Calculated properties

| crystal | symmetry | system | functional | remark | formation energy relative to the most stable F site in the extreme Cu-rich limit, where a native defect has zero formation energy [eV] | formation energy relative to the most stable F site in the extreme Al-rich limit, where a native defect has zero formation energy [eV] | relative formation energy of F (most stable site = 0) at chemical potentials midway between the two limits [eV] |
|---|---|---|---|---|---|---|---|
| CuAl2 | I4/mcm | Al vacancy next to F at an interstitial site (V_Al–F_i) | r²SCAN | not checked against measurements | 0.38 | 0.82 | 0.60 |
| CuAl | C2/m | Cu vacancy next to F at an interstitial site (V_Cu–F_i), Cu vacancy at Wyckoff 2a, monoclinic cell with β = 125° | GGA-PBEsol | not checked against measurements; a lower pair with a displaced host atom isn't counted | 0.23 | 0.23 | 0.23 |